Simulation summary

ordered Hf₀.₂₅Zr₀.₅Ti₀.₂₅O₂ [Pm, #6] ((010)-plane biaxial strain: -0.5%) was studied in PBE, where its maximum distance from Zr to its first-shell neighbors equals 2.333 Å and its lattice strain perpendicular to the (010) planes equals 0.360 %. InScN2 [P3m1] was studied in PBEsol, where its minimum optical phonon frequency ω_min at the Γ point (imaginary modes negative) equals 121.6 1/cm, its average ε∞ equals 6.930 and its directionally averaged long-wavelength refractive index equals 2.632. Within PBEsol, ordered In₀.₅Ga₀.₅AlO₃ [R3, #146] (under uniaxial strain of -2% in the [0001] direction) is found to have an E_strained − E_unstrained of 3.641 meV atom⁻¹ and a uniaxial stress (tension positive) of -5.727 GPa. Within r2SCAN, Sn9Ge3O16 [C222] (on the lattice of Sn9Pb3O16) (remark: doubtful) is found to have a hole effective mass mh* harmonically averaged over directions of 1.654 mₑ. thallium gallium telluride (TlGaTe₂) [R3̄m, #166] was studied in r2SCAN, where its density of states within about 0.2 eV of the Fermi energy equals 0.284 states/eV per atom. Sc2O3 [R-3c] (-1% uniaxial strain along [1-100]) was studied in PBEsol, where its E_strained − E_unstrained equals 0.825 meV atom⁻¹ and its uniaxial stress (tension positive) equals -2.288 GPa. ordered Sc₀.₇₅Al₀.₂₅N [R3̄m, #166] (under uniaxial strain of -2% in the [112̄0] direction) was studied in PBEsol, where its unit-cell edge length c equals 30.31 Å, its volumetric mass density equals 4.367 g/cc, its average nearest-neighbor distance equals 2.154 Å, its minimum distance from Sc to its nearest neighbors equals 2.197 Å, its maximum distance from Sc to its first-shell neighbors equals 2.225 Å and its mean strain normal to the load axis equals 0.435 %. ordered ZrS₁.₅Se₀.₅ [P3m1, #156] was studied in PBE+D3(BJ) (remark: doubtful), where its density of states within about 0.2 eV of the Fermi energy equals 0.183 states/eV per atom. Within r²SCAN+rVV10, Mg3CdGe4O8 [Pm] (remark: doubtful: it includes the strain energy of another functional's geometry) is found to have a ΔEf of -1.73 eV atom⁻¹. Within WC, ordered Ta₀.₂₅Nb₀.₇₅P [Cc, #9] (Cc-type order, 50% pairs of dissimilar atoms) (remark: doubtful: it includes the strain energy of another functional's geometry) is found to have a total energy with respect to the C2-ordered phase of 0.148 meV atom⁻¹. As₃B₅GaN₃ [P3m1, #156] (at a pressure of 4.5 GPa) was studied in optB88-vdW, where its density of states within about 0.4 eV of the Fermi energy equals 0.105 states/eV per atom. Within LDA, PdTe2 [Pa-3] is found to have a ΔEf of -0.32 eV atom⁻¹. Experiment gives PdTe2 (P-3m1) a formation enthalpy of -75.75 kJ/mol (298.15 K, solution calorimetry).